First-principles data

When a Si atom (bonded to 3 C and N) of intact adsorbed SiMe3(NMe2) on bare (100)-oriented silicon surface with asymmetric dimers in a primitive (2×2) pattern (θ = 0.85 nm⁻²) is calculated with HSE06 ΔSCF on r²SCAN+rVV10 geometries (remark: not checked against measurements), the core-level Si 2p3/2 binding-energy shift (relative to Si bonded to N and 3 C in gaseous SiMe3(NMe2)) is 0.82 eV.

We ran transition-state theory on r²SCAN+rVV10 on (cyclopentadienyl)tris(dimethylamido)hafnium adsorbed on a full inhibitor layer of 1-hexyne (bound by BuCCH → C6H9* + ½ H2; 6.1 per nm²) on clean copper (111) surface (10 Pa gas pressure, 1.48 nm² cell) (remark: not checked against measurements; with estimated vibrations) and found that its log10 of the equilibrium fractional coverage by the intact molecule, ignoring reactions (250 °C) is -11.5.

When CH2C(C)CO* dissociation into CH2CC* and CO* on Ru(10-15) is calculated with RPBE//rev-vdW-DF2 (remark: not checked against measurements), the reaction energy (each species adsorbed separately) is -1.13 eV.

When an N atom (in C2H6N; bonded to 2 C, and to 2 Mo of the surface) of reacted Hf(NMe2)4 (split into C6H18HfN3 (on Mo and O) and C2H6N (on Mo)) on Mo(110), with half a layer of O in threefold hollows (2×1) (coverage 0.89 per nm²) is calculated with PBEsol ΔSCF on r²SCAN+rVV10 geometries (remark: not checked against measurements; other products may be lower), the core-level N 1s binding-energy shift (relative to N bonded to 2 C and Hf in gaseous Hf(NMe2)4, after adding the adsorbate-free surface's work function) is 0.49 eV.

We ran transition-state theory on HSE06-D3(BJ)//r²SCAN+rVV10 on the reaction O-H* + Hf(NEtMe)4 → O-Hf(NEtMe)3* + HNEtMe (Hf(NEtMe)4 = tetrakis(ethylmethylamido)hafnium) on hydroxylated monoclinic ZrO2(-111), with 4.5 bridging OH per nm² (1.33 nm² cell, gas at 10 Pa) (remark: r2SCAN+rVV10 missed its lab check on sticking probabilities; includes a rearrangement of the surface; with estimated vibrations) and found that its log10 of the rate constant of the reaction from the adsorbed state in s⁻¹ (250 °C) is 11.3.

We ran r²SCAN on Vac_In-mediated Si_In diffusion in indium phosphide (InP) (path: the lowest for long-range travel, charge -2) (remark: this method missed its lab check) and found that its migration barrier at a hydrostatic volume change of -1.5% is 2.931 eV, its migration barrier at a hydrostatic volume change of +1.5% is 2.967 eV, its migration barrier at -2% biaxial strain in the (001) plane in the most favourable orientation is 2.705 eV, its migration barrier at +2% biaxial strain in the (001) plane in the most favourable orientation is 2.822 eV, its migration barrier at -1% strain under uniaxial stress along [110] in the most favourable orientation is 2.888 eV and its migration barrier at +1% strain under uniaxial stress along [110] in the most favourable orientation is 2.946 eV.

When the etch step (*O)3Si(OH) + HF(g) + HF(g) → (*O)2SiF(OH) + *OH + HF(g) (HF breaking the Si-O back bond, with a second HF as the proton's relay) on amorphous SiO2 with 4.1 OH per nm² (at a site where one Si atom starts bonded to O at 1.59, O at 1.61, O at 1.64, O at 1.65 Å, 1.45 nm² cell) is calculated with ωB97M-V//r²SCAN+rVV10 with a CCSD(T) cluster correction (remark: not checked against measurements; a better way to the gas may need less; one patch of a glass that a learned potential made; one site of one small amorphous model; the surface is metastable, as it has a lower form), the desorption energy of the gaseous product is 0.29 eV.

When tetragonal (P42/nmc) Hf0.5Zr0.5O2 with Ti on 6.25% of the cation sites (clamped to the polar phase's (111) plane at 0% biaxial strain, in its own lowest orientation, one quasi-random Hf15Zr15Ti2O64 cell) is calculated with GGA-PBEsol (remark: not checked against measurements), the shortest edge of the pseudocubic cell is 5.062 Å, the middle edge of the pseudocubic cell is 5.066 Å and the longest edge of the pseudocubic cell is 5.193 Å.